Calculated properties

At the r2SCAN+rVV10 level, the reaction Y-O + H2 → Y-H + H-O of one molecule with one Y-O bond in Y2O3 (amorphous) (local geometry of one bond selected for a low transition state: length 2.32 Å, Y–O–Y angles involving it 96° and 131°, 6 O nearest neighbours at the attacked Y, 3 Y at the leaving O) (remark: not checked against measurements; a learned potential made the glass; other bonds change too; the search is unsure in glasses with a metal) shows an energy of the molecular precursor state relative to the gas-phase molecule plus the empty glass of 0.16 eV.

According to PBE0-D3(BJ) on r2SCAN+rVV10 geometries, the reaction P-O + HBr → P-Br + H-O of one molecule with one P-O bond in glassy phosphosilicate network of composition Si32P4O74 with 0.125 P atoms per Si (at a single 1.58 Å bond chosen to give a low transition state and a low product, with the attacked P bonded to 4 O and the departing O bonded to 1 P and 1 Si at 143° to the bond) (remark: not checked against measurements; the glass is a bond-switching model) has an energy of the molecular precursor state relative to the gas-phase molecule plus the empty glass of 0.16 eV.

At the rev-vdW-DF2 on r2SCAN+rVV10 geometries level, the reaction Sn-O + H2 → Sn-H + H-O of one molecule with one Sn-O bond in amorphous SnO2 (at one 2.05 Å bond picked for a low transition state, with the attacked Sn bonded to 5 O, and the leaving O to 3 Sn at angles of 102° and 131° to the bond) (remark: not checked against measurements; a learned potential made the glass; other bonds change too; the search is unsure in glasses with a metal) shows an energy of the molecular precursor state relative to the gas-phase molecule plus the empty glass of 0.67 eV.

According to PBE0-D3(BJ) on r2SCAN+rVV10 geometries, the reaction Si-O + HCl → Si-Cl + H-O of one molecule with one Si-O bond in borosilicate glass with four B to 15 Si (modelled as Si30B8O72) (at one 1.61 Å bond picked as typical, with the attacked Si bonded to 4 O, and the leaving O to 2 Si at an angle of 144° to the bond) (remark: not checked against measurements; the glass is a bond-switching model) has an energy of the molecular precursor state relative to the gas-phase molecule plus the empty glass of -0.40 eV.

At the r2SCAN on r2SCAN+rVV10 geometries level, the reaction Al-O + H2 → Al-H + H-O of one molecule with one Al-O bond in Zr2Al2O7 (amorphous) (one typical bond, r(Al–O) = 1.83 Å, CN(attacked Al) = 5 O, CN(leaving O) = 2 Al + 1 Zr, θ at O = 105°, 152° relative to the bond) (remark: not checked against measurements; a learned potential made the glass; the search is unsure in glasses with a metal) shows an energy of the molecular precursor state relative to the gas-phase molecule plus the empty glass of 0.72 eV.

At the r2SCAN+rVV10 level, the reaction Y-O + NH3 → Y-NH2 + H-O of one molecule with one Y-O bond in amorphous Y2Si2O7 (at one 2.39 Å bond picked for a low transition state, with the attacked Y bonded to 8 O, and the leaving O to 1 Si and 2 Y at angles of 92° and 112° to the bond) (remark: not checked against measurements; a learned potential made the glass; other bonds change too; the search is unsure in glasses with a metal) shows an energy of the molecular precursor state relative to the gas-phase molecule plus the empty glass of -0.38 eV.

At the r2SCAN on r2SCAN+rVV10 geometries level, the reaction Ge-Se + HF → Ge-F + H-Se of one molecule with one Ge-Se bond in amorphous GeSe2 (at one 2.37 Å bond picked as typical, with the attacked Ge bonded to 4 Se, and the leaving Se to 2 Ge at an angle of 98° to the bond) (remark: not checked against measurements; a learned potential made the glass) shows an energy of the molecular precursor state relative to the gas-phase molecule plus the empty glass of -0.32 eV.

According to PBE0-D3(BJ) on r2SCAN+rVV10 geometries, the reaction Si-N + H2 → Si-H + H-N of one molecule with one Si-N bond in Hf2Si2O5N2 (amorphous) (at one 1.74 Å bond picked as typical, with the attacked Si bonded to 1 O and 3 N, and the leaving N to 2 Si and 1 Hf at angles of 91° and 138° to the bond) (remark: not checked against measurements; a learned potential made the glass; the search is unsure in glasses with a metal) has an energy of the molecular precursor state relative to the gas-phase molecule plus the empty glass of -0.25 eV.

According to rev-vdW-DF2 on r2SCAN+rVV10 geometries, the reaction Si-H + CH3OH → Si-OCH3 + H2 of one molecule with one Si-H bond in a-SiC:H (42 at.% H, Si40C44H60) (attack at Si bearing 1 H and 3 C, leaving H attached to 1 Si, at one 1.49 Å bond selected for a low-energy TS) (remark: not checked against measurements; the glass is a bond-switching model) has an energy of the molecular precursor state relative to the gas-phase molecule plus the empty glass of -0.36 eV.

At the PBE0-D3(BJ) on r2SCAN+rVV10 geometries level, the reaction Te-O + NH3 → Te-NH2 + H-O of one molecule with one Te-O bond in TeO2 (amorphous) (one typical bond, r = 1.99 Å, θ(Te–O–Te) = 126°, nearest neighbors of attacked Te: 4 O, of leaving O: 2 Te) (remark: not checked against measurements; a learned potential made the glass) shows an energy of the molecular precursor state relative to the gas-phase molecule plus the empty glass of -0.35 eV.

At the PBE0-D3(BJ) on r2SCAN+rVV10 geometries level, the reaction Al-O + HCl → Al-Cl + H-O of one molecule with one Al-O bond in amorphous Al2SiO5 (at one 1.92 Å bond picked for a low transition state, with the attacked Al bonded to 5 O, and the leaving O to 3 Al at angles of 124° and 127° to the bond) (remark: not checked against measurements; a learned potential made the glass; the search is unsure in glasses with a metal) shows an energy of the molecular precursor state relative to the gas-phase molecule plus the empty glass of -0.61 eV.

At the r2SCAN+rVV10 level, the reaction Hf-O + NH3 → Hf-NH2 + H-O of one molecule with one Hf-O bond in La2Hf2O7 (amorphous) (one typical bond, r(Hf–O) = 2.02 Å, CN(attacked Hf) = 6 O, CN(leaving O) = 2 Hf + 1 La, θ at O = 104°, 138° relative to the bond) (remark: not checked against measurements; a learned potential made the glass; other bonds change too; the search is unsure in glasses with a metal) shows an energy of the molecular precursor state relative to the gas-phase molecule plus the empty glass of 1.06 eV.

According to r2SCAN on r2SCAN+rVV10 geometries, the reaction Si-O + H2S → Si-SH + H-O of one molecule with one Si-O bond in a-SiOCN containing 11 at.% H (Si40O40N18C10H14 cell) (for cleavage of one 1.63 Å bond selected for a low transition-state energy, where the attacked Si has 4 O neighbors and the departing O has 2 Si neighbors, with an Si–O–Si angle of 156°) (remark: not checked against measurements; the glass is a bond-switching model) has an energy of the molecular precursor state relative to the gas-phase molecule plus the empty glass of -0.25 eV.

According to r2SCAN on r2SCAN+rVV10 geometries, the reaction Ge-S + HBr → Ge-Br + H-S of one molecule with one Ge-S bond in amorphous GeS2 (at one 2.21 Å bond picked for a low transition state, with the attacked Ge bonded to 4 S, and the leaving S to 2 Ge at an angle of 99° to the bond) (remark: not checked against measurements; a learned potential made the glass) has an energy of the molecular precursor state relative to the gas-phase molecule plus the empty glass of -0.15 eV.

According to r2SCAN+rVV10, the reaction Si-O + HBr → Si-Br + H-O of one molecule with one Si-O bond in borophosphosilicate glass (Si28B6P4O75, B:P:Si = 3:2:14) (for cleavage of one 1.62 Å bond selected for a low transition-state energy, where the attacked Si has 4 O neighbors and the departing O has 2 Si neighbors, with an Si–O–Si angle of 137°) (remark: not checked against measurements; the glass is a bond-switching model) has an energy of the molecular precursor state relative to the gas-phase molecule plus the empty glass of -0.40 eV.

At the r2SCAN on r2SCAN+rVV10 geometries level, the reaction Na-O + NH3 → Na-NH2 + H-O of one molecule with one Na-O bond in amorphous Na2Si2O5 (at one 2.27 Å bond picked for a low transition state, with the attacked Na bonded to 4 O, and the leaving O to 1 Si and 3 Na at angles of 88°, 120° and 139° to the bond) (remark: not checked against measurements; a learned potential made the glass; other bonds change too; the search is unsure in glasses with a metal; includes a lasting rearrangement of the glass) shows an energy of the molecular precursor state relative to the gas-phase molecule plus the empty glass of -0.62 eV.

According to r2SCAN on r2SCAN+rVV10 geometries, the reaction Ge-Ge + H2O → Ge-OH + H-Ge of one molecule with one Ge-Ge bond in amorphous GeSe (at one 2.47 Å bond picked as typical, with the attacked Ge bonded to 2 Se and 2 Ge, and the leaving Ge to 2 Se and 2 Ge at angles of 91°, 102° and 151° to the bond) (remark: not checked against measurements; a learned potential made the glass) has an energy of the molecular precursor state relative to the gas-phase molecule plus the empty glass of -0.34 eV.

At the rev-vdW-DF2 on r2SCAN+rVV10 geometries level, the reaction Si-O + NH3 → Si-NH2 + H-O of one molecule with one Si-O bond in ZrSiO4 (amorphous) (one typical bond, r(Si–O) = 1.68 Å, CN(attacked Si) = 4 O, CN(leaving O) = 2 Si + 1 Zr, θ at O = 87°, 123° relative to the bond) (remark: not checked against measurements; a learned potential made the glass; other bonds change too; the search is unsure in glasses with a metal) shows an energy of the molecular precursor state relative to the gas-phase molecule plus the empty glass of -0.14 eV.

At the r2SCAN on r2SCAN+rVV10 geometries level, the reaction Si-O + HBr → Si-Br + H-O of one molecule with one Si-O bond in amorphous fluorinated silicon oxide (SiOF) with 7 at.% fluorine (simulation cell Si36F8O68) (one typical bond, r = 1.62 Å, θ(Si–O–Si) = 142°, nearest neighbors of attacked Si: 4 O, of leaving O: 2 Si) (remark: not checked against measurements; the glass is a bond-switching model) shows an energy of the molecular precursor state relative to the gas-phase molecule plus the empty glass of -0.15 eV.

According to r2SCAN on r2SCAN+rVV10 geometries, the reaction Si-C + CH3OH → Si-OCH3 + H-C of one molecule with one Si-C bond in amorphous silicon oxycarbide with 9% C and no H (modelled as Si42C10O64) (at one 1.97 Å bond picked for a low product, with the attacked Si bonded to 3 O and 1 C, and the leaving C to 4 Si at angles of 100°, 110° and 111° to the bond) (remark: not checked against measurements; the glass is a bond-switching model; other bonds change too) has an energy of the molecular precursor state relative to the gas-phase molecule plus the empty glass of -0.31 eV.

According to PBE0-D3(BJ) on r2SCAN+rVV10 geometries, the reaction Ti-O + NH3 → Ti-NH2 + H-O of one molecule with one Ti-O bond in TiSi2O6 (amorphous) (for cleavage of one 1.82 Å bond selected for a low transition-state energy, where the attacked Ti has 4 O neighbors and the departing O has 2 Ti neighbors, with an Ti–O–Ti angle of 131°) (remark: not checked against measurements; a learned potential made the glass; the search is unsure in glasses with a metal) has an energy of the molecular precursor state relative to the gas-phase molecule plus the empty glass of -0.88 eV.

According to rev-vdW-DF2 on r2SCAN+rVV10 geometries, the reaction Si-O + H2 → Si-H + H-O of one molecule with one Si-O bond in MgSiO3 (amorphous) (one typical bond, r(Si–O) = 1.73 Å, CN(attacked Si) = 4 O, CN(leaving O) = 2 Si + 1 Mg, θ at O = 94°, 158° relative to the bond) (remark: not checked against measurements; a learned potential made the glass; the search is unsure in glasses with a metal) has an energy of the molecular precursor state relative to the gas-phase molecule plus the empty glass of 1.16 eV.

According to r2SCAN on r2SCAN+rVV10 geometries, the reaction Si-CH3 + H2S → Si-SH + CH4 of one molecule with one Si-CH3 bond in amorphous organosilicate dielectric (SiCOH) averaging 0.33 methyl groups per silicon atom (simulated as Si30C10O55H30) (representative scissile bond of 1.84 Å, attacked Si center bearing 3 O and 1 C, departing C bearing 3 H and 1 Si, angled 110°, 111° and 111° from that bond) (remark: not checked against measurements; the glass is a bond-switching model) has an energy of the molecular precursor state relative to the gas-phase molecule plus the empty glass of -0.11 eV.

At the r2SCAN on r2SCAN+rVV10 geometries level, the reaction Zr-O + HBr → Zr-Br + H-O of one molecule with one Zr-O bond in amorphous ZrO2 (at one 2.18 Å bond picked as typical, with the attacked Zr bonded to 7 O, and the leaving O to 3 Zr at angles of 102° and 103° to the bond) (remark: not checked against measurements; a learned potential made the glass; other bonds change too; the search is unsure in glasses with a metal) shows an energy of the molecular precursor state relative to the gas-phase molecule plus the empty glass of 4.54 eV.

At the PBE0-D3(BJ) on r2SCAN+rVV10 geometries level, the reaction Si-O + NH3 → Si-NH2 + H-O of one molecule with one Si-O bond in CaMgSi2O6 (amorphous) (for cleavage of one 1.7 Å bond selected for a low transition-state energy, where the attacked Si has 5 O neighbors and the departing O has 2 Si neighbors, with an Si–O–Si angle of 126°) (remark: not checked against measurements; a learned potential made the glass; other bonds change too; the search is unsure in glasses with a metal) shows an energy of the molecular precursor state relative to the gas-phase molecule plus the empty glass of 0.41 eV.

According to rev-vdW-DF2 on r2SCAN+rVV10 geometries, the reaction Si-Si + HCl → Si-Cl + H-Si of one molecule with one Si-Si bond in SiOₓ (amorphous, x = 1.5, cell formula Si44O66) (attack on Si bonded to 3 O and 1 Si at one representative 2.33 Å bond, displacing Si bonded to 1 O and 3 Si at 104°, 108° and 114° to the breaking bond) (remark: not checked against measurements; the glass is a bond-switching model) has an energy of the molecular precursor state relative to the gas-phase molecule plus the empty glass of -0.16 eV.

At the rev-vdW-DF2 on r2SCAN+rVV10 geometries level, the reaction Ge-O + HBr → Ge-Br + H-O of one molecule with one Ge-O bond in GeO2 (amorphous) (for cleavage of one 1.74 Å bond selected for a low transition-state energy, where the attacked Ge has 4 O neighbors and the departing O has 2 Ge neighbors, with an Ge–O–Ge angle of 131°) (remark: not checked against measurements; a learned potential made the glass) shows an energy of the molecular precursor state relative to the gas-phase molecule plus the empty glass of -0.18 eV.

At the PBE0-D3(BJ) on r2SCAN+rVV10 geometries level, the reaction Si-H + H2 → Si-H + H2 of one molecule with one Si-H bond in hydrogenated amorphous silicon carbonitride (a-SiCN:H, 21 at.% H, Si46N32C26H28 cell) (single site chosen for low TS energy, bond length: 1.49 Å, attacked Si coordination: 1 H + 1 N + 2 C, leaving H coordination: 1 Si) (remark: not checked against measurements; the glass is a bond-switching model; this glass's gap and easiest reactions may be those of defects) shows an energy of the molecular precursor state relative to the gas-phase molecule plus the empty glass of -0.18 eV.

According to rev-vdW-DF2 on r2SCAN+rVV10 geometries, the reaction La-O + H2O → La-OH + H-O of one molecule with one La-O bond in La2O3 (amorphous) (one 2.45 Å bond, chosen for its low-lying saddle point, between the attacked La (bonded to 6 O) and the leaving O (bonded to 4 La, at 91°, 102° and 152° to the bond)) (remark: not checked against measurements; a learned potential made the glass; other bonds change too; the search is unsure in glasses with a metal) has an energy of the molecular precursor state relative to the gas-phase molecule plus the empty glass of -1.34 eV.

According to PBE0-D3(BJ) on r2SCAN+rVV10 geometries, the reaction Ga-O + H2O → Ga-OH + H-O of one molecule with one Ga-O bond in InGaZnO4 (amorphous) (one typical bond, r(Ga–O) = 1.84 Å, CN(attacked Ga) = 4 O, CN(leaving O) = 2 Ga + 1 Zn, θ at O = 115°, 122° relative to the bond) (remark: not checked against measurements; a learned potential made the glass; other bonds change too; the search is unsure in glasses with a metal) has an energy of the molecular precursor state relative to the gas-phase molecule plus the empty glass of 0.49 eV.

According to rev-vdW-DF2 on r2SCAN+rVV10 geometries, the reaction Si-N + H2S → Si-SH + H-N of one molecule with one Si-N bond in Si2N2O (amorphous) (single site selected for low ETS, d(Si–N) = 1.72 Å, attacked Si bonded to 1 O + 3 N, leaving N to 3 Si, ∠Si–N–Si = 87° and 122° from this bond) (remark: not checked against measurements; a learned potential made the glass) has an energy of the molecular precursor state relative to the gas-phase molecule plus the empty glass of 0.38 eV.

According to r2SCAN on r2SCAN+rVV10 geometries, the reaction Si-C + CH3OH → Si-OCH3 + H-C of one molecule with one Si-C bond in a-SiBCN containing 8 at.% H (Si28B24N54C8H10 cell) (one 1.82 Å bond picked for low TS energy, with 3 N and 1 C on the attacked Si and 1 B and 2 Si on the leaving C, whose other bonds make 106° and 133° with the reacting bond) (remark: not checked against measurements; the glass is a bond-switching model; other bonds change too; this glass's gap and easiest reactions may be those of defects; counted from a lower form of the glass) has an energy of the molecular precursor state relative to the gas-phase molecule plus the empty glass of -0.33 eV.